Calculated properties

Crystal; Space group; Case; Method; Remark; Result; observed
Zr2TiSe6; -; 2D sheet; PET-MAD-S 1.6 (machine-learned potential); doubtful: the cell and its end members may not have kept one structure; alloy formation energy referenced to the corresponding TiSe2 and ZrSe2 sheets 19.29 meV/atom; -
HfZrS3Se; -; P_S (site 1 of 3) in a sheet, 8.33% P; GGA-PBE; doubtful: the k-mesh, or the interpolation on it, may be too coarse; work function 6.1 eV; -
monoclinic GeSiO4; #14; -; LDA; -; atomic volume 8 Å³/atom; -
rhombohedral Al2O3(11-20) surface; #148; 9.6 Å film; r²SCAN; -; calculated band gap E_g 4.5 eV; bulk Al2O3 (phase not stated): band gap = 8.8 eV (direct)
triclinic Co3Ni2Si10; #2; Mn_Ni, 1 in 4; LDA; -; "cell length a 3.743 angstrom; b-axis lattice constant 6.477 angstrom; unit cell dimension c 8.390 angstrom; mean dopant-site bond length (CN = 8) 2.290 angstrom; relative change in volume per atom 0.422 %"; -
monoclinic SnBiSbTe4; #3; -; GGA-PBE; -; "volumetric mass density 6.334 g/cm³; ⟨d_NN⟩ 2.969 angstrom; cell length a 7.612 angstrom; b-axis lattice constant 9.188 angstrom; unit cell dimension c 7.627 angstrom; conventional unit-cell parameter β 109.4 degrees"; -
tetragonal CoRu; #123; -; GGA-PBE; doubtful; net spin moment 0.4 μB/atom; -
trigonal Ge3C2S2; #143; Sb_S (3-fold site), 1 in 8; r²SCAN; -; average DOS within approximately ±0.4 eV of the Fermi level 0.104 states/eV per atom; -